First-principles data

surface reaction SiBr4_ads → SiBr3_ads + Br_ads on single-crystal Mo(111); harmonic transition-state theory on optB88-vdW//rev-vdW-DF2 (remark: the same calculation in rev-vdW-DF2 missed its lab check on barriers; it probably has a faster way to split; no saddle, as the path falls straight to the products; a reactant or product has no intact minimum; further bonds break past the saddle); log10 of the reverse rate coefficient in s⁻¹ per surface site at 300 °C, for unit coverages of the reacting species 5.1
decomposition of adsorbed Mo(H2O)(NH) to adsorbed Mo(NH) and H2O over the Mo/N-terminated (001) surface of β-Mo2N; harmonic transition-state theory on optB88-vdW//rev-vdW-DF2 (remark: the same calculation in rev-vdW-DF2 missed its lab check on barriers; the program warned about an electronic state); log10 of the reverse rate coefficient in s⁻¹ per surface site at 300 °C, for unit coverages of the reacting species 10.3